Computed values

| Crystal | Case | Method | Remark | Log10 of the reaction probability per collision from the gas (300 °C, if the layer doesn't block it) |
|---|---|---|---|---|
| the reaction CH3OH* → CH2OH* + H* on Mo(321) precovered with 1.2 PhEt per nm² | 1.67 nm² cell, PhEt: ethylbenzene | harmonic transition-state theory on r2SCAN+rVV10//rev-vdW-DF2 | the same calculation in rev-vdW-DF2 missed its lab check on clean surfaces' barriers; any barrier to entering the layer is left out | -0.2 |
| RhCl(CO)$_2$* → Rh(CO)$_2$* + Cl* on Rh(211) precovered with 11.2 H/nm² | lateral cell area: 1.07 nm² | harmonic transition-state theory on RPBE//rev-vdW-DF2 | the barrier may be too high, as the path starts above the reactants' lowest state; any barrier to entering the layer is left out; may be too fast, as any rise to the separated fragments isn't counted | 0.0 |
| the reaction Ru(acac)2(CO)2* → Ru(acac)(CO)2* + acac* on Ru(0001) precovered with 5.7 CO per nm² | 1.59 nm² cell, acac: acetylacetonate | harmonic transition-state theory on RPBE//rev-vdW-DF2 | a lower path may have been missed; any barrier to entering the layer is left out; DFT didn't follow the whole path; may be too fast, as any rise to the separated fragments isn't counted | -33.6 |
| the reaction Ir(CH2CHCH2)(CO)3* → Ir(CO)3* + CH2CHCH2* on Ir(111) precovered with 5.6 NH per nm² | 1.61 nm² cell | harmonic transition-state theory on r2SCAN+rVV10//rev-vdW-DF2 | the same calculation in rev-vdW-DF2 missed its lab check on clean surfaces' barriers; the layer has a lower arrangement that the search missed; the barrier may be far too high, as the path may not begin at the reactant's lowest pose; the layer rearranges into a higher form than its reference, and a lower one may exist; the search may have missed a lower arrangement of the layer; the barrier may be far too high, as the top wasn't joined to the reactant; no saddle, as the path falls straight to the products; may be too fast, as any rise to the separated fragments isn't counted | 0.0 |
| reaction Pt(CH2CHCH2)2* → Pt(CH2CHCH2)(CH2CHCH)* + H* on Si-terminated PtSi(011) (axes b < a < c) precovered with 3.8 CH2CHCH2 per nm² | lateral cell area: 1.58 nm² | harmonic transition-state theory on optB88-vdW//rev-vdW-DF2 | the same calculation in rev-vdW-DF2 missed its lab check on clean surfaces' barriers; the layer rearranges into a higher form than its reference, and a lower one may exist; any barrier to entering the layer is left out; may be too fast, as any rise to the separated fragments isn't counted | 0.0 |